DFT results

V5Zr4 (space group I4/mmm) by r2SCAN -> enthalpy of formation 0.2 eV per atom